PBE+D3(BJ) predicts that Hf$_{2}$Br$_{3}$Cl$_{3}$ in No. 8 (+2% biaxial strain in the (001) plane, other dimensions held) has a density of states within about 0.2 eV of the Fermi level of 0.702 states/eV per atom, an energy relative to the unstrained cell of 4.852 meV/atom and a mean in-plane stress, positive in tension of 1.498 GPa.

r²SCAN predicts that intermetallic LiPdGa$_{2}$ in No. 225 (remark: without LO-TO splitting) has a highest zone-center phonon frequency of 354 cm-1.

SCAN gives a 2D slab of Ga$_{4}$Se$_{3}$S an ionization energy of 6.2 eV.

PBE+U gives rubidium potassium nickel fluoride (Rb$_{2}$KNi$_{2}$F$_{7}$) in No. 139 a volume of 15 Å³/atom.